| formula | system | functional | remark | result |
|---|---|---|---|---|
| interstitial O at the coincidence interface of NiAl(110) with Si-terminated 3C-SiC(111) | most stable site, one solute atom per 1.16 nm², matched at 10:14 surface cells, rotated by 10.9°, SiC strained by 1.4% and -0.6% | r2SCAN | an idealized interface, with no sites tried inside the SiC | closest O-Si separation at the solute atom 1.68 Å; closest O-Al separation at the solute atom 1.85 Å; closest O-Ni separation at the solute atom 2.08 Å; Bader charge on the O solute atom -1.75 e; μ_Hirshfeld(O solute) 0.00 μB; Voronoi cell volume of the O solute 9.6 Å^3 |
| interstitial O atom at the Σ5 (210)[001] symmetric tilt boundary of fluorite-structured NiSi2 | most stable site, one solute atom per 1.30 nm² | r2SCAN | - | closest O-Si separation at the solute atom 1.71 Å; closest O-Ni separation at the solute atom 2.14 Å; Bader charge on the O solute atom -1.66 e; Voronoi cell volume of the O solute 14.1 Å^3 |
| interstitial O at the coincidence interface of C54 TiSi2(001) with Ru(0001) | most stable site, one solute atom per 0.79 nm², matched at 1:3 surface cells, rotated by 29.9°, Ru strained by 2% and 1.4%, with a the shortest axis and c the longest | r2SCAN | an idealized interface, with no sites tried inside the Ru | closest O-Si separation at the solute atom 1.78 Å; closest O-Ti separation at the solute atom 1.94 Å; Bader charge on the O solute atom -1.69 e; Voronoi cell volume of the O solute 9.2 Å^3 |
| O segregated to the coincidence interface between Mo(110) and Si-terminated 3C-SiC(111) | most stable site, one solute atom per 0.84 nm², matched at 6:5 surface cells, rotated by 19.5°, SiC strained by 2.3% and 0.2% | r2SCAN | an idealized interface, with no sites tried inside the SiC | closest O-Si separation at the solute atom 1.65 Å; closest O-Mo separation at the solute atom 2.12 Å; Bader charge on the O solute atom -1.50 e; Voronoi cell volume of the O solute 12.3 Å^3 |